First-principles data

| compound | space group | case | functional | computed band gap [eV] | observed |
|---|---|---|---|---|---|
| marcasite-type FeSe2 | Pnnm | +2.4% biaxial strain in the (100) plane, other dimensions held | GGA-PBEsol | 0.4 | unstrained FeSe2 (orthorhombic, Pnnm): band gap 1.0 eV |